Simulation summary

We ran DFT (r2SCAN) on CuIr₂Mg₆ (P-3m1) and found that its interband ε2 (0.5 eV) is 79, its interband ε2 (0.75 eV) is 64, its interband ε2 (1 eV) is 37, its interband ε2 (1.25 eV) is 20, its interband ε2 (1.5 eV) is 16 and its interband ε2 (2 eV) is 14.
When Cl₈K₃Na₃Pb (R-3m) is calculated with r2SCAN+rVV10, the calculated least direct gap is 4.67 eV and the calculated band gap with spin-orbit coupling is 3.84 eV.
When BiGeO₅Sc (C2/c) is calculated with DFT (r2SCAN), the hole mass (along b) is 0.94 m_e, the hole mass (at 16° from the normal to the bc plane) is 1.5 m_e and the hole mass (at 16° from c) is 4.6 m_e.
We ran r2SCAN+U on InO₁₀U₃ (P-1) and found that its electrons per atom (filled shells, In 5s) is 0.6, its band centre from the valence band top (filled shells, In 5s) is -6.48 eV, its electrons per atom (filled shells, In 5p) is 0.6, its band centre from the valence band top (filled shells, In 5p) is -4.41 eV, its electrons per atom (filled shells, U 6d) is 1.6 and its band centre from the valence band top (filled shells, U 6d) is -4.23 eV.